Calculated properties

reaction of the HF<sub>2</sub>⁻ anion with In(NH<sub>2</sub>)<sub>2</sub>(NH<sub>3</sub>)–NHIn(NH<sub>2</sub>)<sub>2</sub>(NH<sub>3</sub>) (model compound for InN) that cleaves the In–N linkage in water, 3 additional explicit waters, etchant concentration 1 mol/L, via initial coordination of the entering group to the metal | r2SCAN-D4/SMD//B3LYP-D4 (remark: this method missed its lab check; the change with temperature is unreliable; the metal has fewer neighbors than in many solids, so may react far more easily than its film; the metal may hold too few waters; ωB97M-V's barriers on metals are below measured ones; forms with a further bridge, which can be much lower, were left out) | log₁₀(k<sub>TST</sub>/s⁻¹) per bond (80 °C, [etchant] = 1 M): 5.1